Computed values

Calculations on a Ru atom (bonded to 4 O) of intact adsorbed RuO4 on Si(110) slab with every first-layer Si singly terminated by H (adsorbed at an areal density of 0.80/nm²) with r2SCAN ΔSCF on r2SCAN+rVV10 geometries (remark: not checked against measurements; at best metastable, as a reacted form is lower; a bond of the surface opens; less sure for a transition metal in a compound) yield an initial-state contribution to the Ru 3d5/2 core-level shift relative to Ru bonded to 4 O in gas-phase RuO₄ of -3.11 eV.